Simulation summary

hybrid DFT (HSE06) run on hexagonal La3CuSiSe7 (space group P63, No. 173), aluminum substitutional on silicon finished: ε(0/1−) − Ev = 0.06 eV, Ec − ε(0/1−) = 2.21 eV
DFT (r2SCAN) run on hexagonal WRu3(10-11) surface (space group P-6m2, No. 187), top layer Ru, then W finished: workfunction = 4.74 eV
hybrid DFT (HSE06) run on rhombohedral RbDyS2 (space group R-3m, No. 166), iron substitutional on dysprosium (remark: 4f levels left out) finished: ε(3+/1+) − Ev = 0.06 eV, Ec − ε(3+/1+) = 3.14 eV, ε(1+/0) − Ev = 0.06 eV, Ec − ε(1+/0) = 3.13 eV, ε(0/1−) − Ev = 1.48 eV, Ec − ε(0/1−) = 1.72 eV
DFT (r2SCAN) run on BaErCuS3 (space group Cmcm), neutral Cu vacancy, Cu-rich finished: formation energy without structural relaxation = 1.31 eV
hybrid DFT (HSE06) run on rhombohedral HgIn4P4S (space group R3m, No. 160), tin substitutional on indium, position 3a, x/a = 0, y/b = 0, z/c = 0.4 finished: ε(1+/0) − Ev = 1.17 eV, Ec − ε(1+/0) = 0.00 eV
r2SCAN with HSE06 band edges run on Ba4Zr3O10 (space group I4/mmm), Zr vacancy, site 4e at 0 0 0.14 (remark: further charges may be stable) finished: spectral width of the emission at T = 300 K (e⁻ capture, initial q = -3) = 0.53 eV
r2SCAN with HSE06 band edges run on monoclinic aluminum orthovanadate (space group C2/m, No. 12), vanadium interstitial (remark: further charges may be stable) finished: ε(2+/1+) − Ev = 2.56 eV, Ec − ε(2+/1+) = 1.32 eV, ε(1+/0) − Ev = 3.06 eV, Ec − ε(1+/0) = 0.81 eV
r2SCAN+rVV10 with HSE06 band edges run on orthorhombic BaYAgSe3 (space group Cmcm, No. 63), antisite yttrium on the barium sublattice, optimal growth conditions for forming the defect finished: defect formation energy ΔHD,q (q = +1, EF = EV) = 0.40 eV, defect formation energy ΔHD,q (q = 0, EF = EV) = 2.43 eV
hybrid DFT (HSE06) run on hexagonal yttrium(III) oxide(01-11) surface (space group P-3m1, No. 164), top layer O, then Y, from the bulk band edges finished: ionisation energy = 6.34 eV
hybrid DFT (HSE06) run on cubic MgCd3S4 (space group P-43m, No. 215), cadmium interstitial (remark: further charges may be stable) finished: ε(2+/0) − Ev = 2.53 eV, Ec − ε(2+/0) = 0.17 eV
DFT (r2SCAN) run on orthorhombic yttrium oxytungstate(011) surface (space group P212121, No. 19), top layer half a layer of O, then O, from the bulk band edges finished: ionisation energy = 6.51 eV
r2SCAN+rVV10 with HSE06 band edges run on monoclinic Cu2HgSiTe3Se (space group Cm, No. 8), fluorine substitutional on selenium finished: ε(1+/0) − Ev = 0.70 eV, Ec − ε(1+/0) = 0.01 eV
r2SCAN+rVV10 with HSE06 band edges run on triclinic Ge4Se3S (space group P-1, No. 2), fluorine substitutional on sulfur, optimal growth conditions for forming the defect finished: defect formation energy ΔHD,q (q = +1, EF = EV) = 0.59 eV, defect formation energy ΔHD,q (q = 0, EF = EV) = 1.83 eV, defect formation energy ΔHD,q (q = -1, EF = EV) = 2.54 eV
r2SCAN+rVV10 run on rhombohedral K4HgAs2(0001) surface (space group R-3m, No. 166), top layer K, then As finished: azimuthally averaged tensile surface stress = 0.3 N/m
DFT (r2SCAN) run on orthorhombic LaCoGe2(131) surface (space group Cmcm, No. 63), top layer Co, then Ge finished: surface energy per unit area = 1.08 J/m^2
hybrid DFT (HSE06) run on zinc blende ZnSe (space group F-43m, No. 216), chromium substitutional on zinc finished: spectral width of the emission at T = 300 K (e⁻ capture, initial q = +1) = 0.33 eV
DFT (r2SCAN) run on hexagonal NdPtSn(0001) surface (space group P-62m, No. 189), top layer Pt2Sn3, then Nd3Pt and, on the other side, top layer Nd3Pt, then Pt2Sn3 finished: mean E_surf = 1.44 J/m^2, mean direction-averaged surface stress (tensile positive) = 1.4 N/m
r2SCAN with HSE06 band edges run on sillenite-type bismuth silicon oxide, silicon interstitial, optimal growth conditions for forming the defect finished: defect formation energy ΔHD,q (q = +4, EF = EV) = -5.17 eV, defect formation energy ΔHD,q (q = +1, EF = EV) = 2.90 eV
r2SCAN+rVV10 with HSE06 band edges run on SnS2 (space group R-3m), Ni on Sn's site, site 6c at 0 0 0.44 (remark: further charges may be stable) finished: no. of unpaired electrons for defect charge +1 = 1, no. of unpaired electrons for defect charge 0 = 0.00, no. of unpaired electrons for defect charge -1 = 1
DFT (r2SCAN) run on tetragonal Zr2FeNiIr2Al2(001) surface (space group P-4m2, No. 115), top layer half a layer of NiIr, then ZrAl finished: azimuthally averaged tensile surface stress = 2.7 N/m
DFT (r2SCAN) run on tetragonal zirconium orthosilicate (space group I41/amd, No. 141), lanthanum substitutional on zirconium neighboring a nitrogen substitutional on oxygen finished: metastable ε(2+/1+) − Ev = 0.23 eV
r2SCAN+rVV10 run on CaAl2Si2-type BaCd2As2(0001) surface, top layer Cd, then As, from the bulk band edges finished: electron affinity χ = 3.66 eV
r2SCAN with HSE06 band edges run on cubic IrPS (space group P213, No. 198), vacant iridium site (remark: further charges may be stable) finished: ε(0/1−) − Ev = 1.45 eV, Ec − ε(0/1−) = 1.26 eV, ε(1−/2−) − Ev = 1.82 eV, Ec − ε(1−/2−) = 0.89 eV, ε(2−/3−) − Ev = 2.10 eV, Ec − ε(2−/3−) = 0.62 eV
r2SCAN+U run on trigonal SrNi2F6(10-10) surface (space group P-31m, No. 162), top layer SrF2, then Ni and, on the other side, top layer Ni, then 2 F finished: mean E_surf = 0.88 J/m^2, ESS − EV (filled surface states) = 0.20 eV, E_CBM − ESS (lowest unoccupied surface state) = 1.01 eV, mean direction-averaged surface stress (tensile positive) = -0.1 N/m
r2SCAN with HSE06 band edges run on tetragonal BeGeN2 (space group I-42d, No. 122), vacant nitrogen site, reservoirs: phases into which the host would decompose finished: defect formation energy ΔHD,q (q = +3, EF = EV) = -0.22 eV, defect formation energy ΔHD,q (q = +2, EF = EV) = -0.28 eV, defect formation energy ΔHD,q (q = +1, EF = EV) = -0.30 eV, defect formation energy ΔHD,q (q = 0, EF = EV) = 2.83 eV, defect formation energy ΔHD,q (q = -1, EF = EV) = 6.66 eV, defect formation energy ΔHD,q (q = -2, EF = EV) = 11.81 eV
r2SCAN with HSE06 band edges run on alpha-trimagnesium diarsenide, vacant magnesium site, optimal growth conditions for forming the defect finished: defect formation energy ΔHD,q (q = -1, EF = EV) = 2.97 eV, defect formation energy ΔHD,q (q = -2, EF = EV) = 3.89 eV
DFT (r2SCAN) run on monoclinic Be2Ge2As3P(11-1) surface (space group C2, No. 5), top layer As, then BeGe, from the bulk band edges finished: electron affinity χ = 4.24 eV
r2SCAN with HSE06 band edges run on kyawthuite (BiSbO4) (space group C2/c), interstitial O finished: free-to-bound emission linewidth at 300 K (hole capture in charge state -2) = 0.61 eV
r2SCAN+rVV10 run on Bi10Te3 (space group R-3m), (0001) surface, ending in Bi over Bi, Bi, Bi, Bi, Bi and Bi and, on the other side, ending in Te over Bi finished: mean E_surf = 0.24 J/m^2, mean direction-averaged surface stress (tensile positive) = 0.6 N/m
DFT (r2SCAN) run on huntite-type yttrium gallium borate(11-23) surface (space group R32, No. 155), top layer half a layer of O, then half a layer of Ga, B, 2 O, half a layer of O, O, half a layer of B, Ga, 2 O, 2 O, B (out of BO) and 2 Ga, from the bulk band edges finished: ionisation energy = 7.75 eV
r2SCAN+rVV10 run on monoclinic Cu2HgSiTe2Se2(001) surface (space group C2, No. 5), top layer half a layer of Hg, then Te, from the bulk band edges finished: ionisation energy = 4.65 eV
hybrid DFT (HSE06) run on Na2LiGaAs2 (space group Cmce), (110) surface, ending in Na over As and Li, from the bulk band edges finished: electron affinity χ = 2.78 eV